DFT results

Measurements on Gd2Si2O7 (type E (orthorhombic), Pna21) find a density of 5.51 g/cm³ (powder, X-ray density). With r2SCAN meta-GGA, we obtain for Gd2Si2O7 [No. 14] an E_hull of 9 meV atom⁻¹, a cohesion energy of 6.82 eV per atom and a density of 5.47 g/cc. With r2SCAN meta-GGA, we obtain for orthorhombic Eu2TiO5 (T = 300 K) a cutoff frequency for 50% of the phonon heat transport in 100 nm grains of 75 cm^-1 and a cutoff frequency for 90% of the phonon heat transport in 100 nm grains of 256 cm^-1. With r2SCAN meta-GGA, we obtain for K2Cd(N3)4 [No. 12] a high-frequency dielectric constant ε∞ of 2.65, an ionic dielectric constant of 3.59, an optical refractive index of 1.63, a linear birefringence of 0.446, a reflectance in the transparent region below the gap of 0.057 and an electronic part of the polarisability (αel) of 20.3 Å³ per formula unit. Calculations on Pb3ZrTi2O9 [No. 8] with HSE06 hybrid DFT yield a high-frequency dielectric constant ε∞ of 5.55, an optical refractive index of 2.36, a linear birefringence of 0.052, a reflectance in the transparent region below the gap of 0.163 and an electronic part of the polarisability (αel) of 29.1 Å³ per formula unit. Calculations on AuCrSnSe3 [No. 63] with r2SCAN meta-GGA yield a F_vib(50 K) of 24 meV atom⁻¹, a F_vib(100 K) of 17 meV atom⁻¹, a F_vib(200 K) of -8 meV atom⁻¹, a F_vib(298 K) of -44 meV atom⁻¹, a F_vib(600 K) of -200 meV atom⁻¹ and a F_vib(1000 K) of -467 meV atom⁻¹. Calculations on mobile electrons in BaPd(SeO3)2 [No. 15] with r²SCAN with spin–orbit coupling yield a thermoelectric power at 300 K and a carrier density of 1e+18 cm⁻³ of -744 uV/K, a thermoelectric power at 300 K and a carrier density of 1e+19 cm⁻³ of -545 uV/K, a thermoelectric power at 300 K and a carrier density of 1e+20 cm⁻³ of -347 uV/K and a thermoelectric power at 300 K and a carrier density of 1e+21 cm⁻³ of -146 uV/K. With r2SCAN meta-GGA, we obtain for CaMg3O4 [No. 47] a static dielectric constant ε0 of 16.6. Calculations on TlMnF4 [No. 15] with r²SCAN+U yield a square root of the a-axis mean-square displacement of F at 298 K of 0.144 Å, a u_rms(F) along b at 298 K of 0.142 Å and a root mean square atomic displacement (F, ∥ c, 298 K) of 0.146 Å. Calculations on V3Sb2 [C2/m] with r2SCAN meta-GGA (remark: without LO-TO splitting) yield a maximum zone-center phonon frequency (no LO-TO splitting) of 279 cm^-1. With r²SCAN+U and HSE06, we obtain for NiTiTaO6 [P42nm] a high-frequency dielectric constant ε∞ of 6.16, an ionic dielectric constant of 24.7, an optical refractive index of 2.48, a linear birefringence of 0.373, a reflectance in the transparent region below the gap of 0.181 and an electronic part of the polarisability (αel) of 14.4 Å³ per formula unit. With r²SCAN+U, we obtain for KMo5O13 [No. 4] a F_vib(50 K) of 67 meV atom⁻¹, a F_vib(100 K) of 66 meV atom⁻¹, a F_vib(200 K) of 57 meV atom⁻¹, a F_vib(298 K) of 41 meV atom⁻¹, a F_vib(600 K) of -44 meV atom⁻¹ and a F_vib(1000 K) of -213 meV atom⁻¹. Calculations on Ca2NiTe4O10Cl2 [No. 2] with r²SCAN+U yield an E_form of -1.76 eV per atom.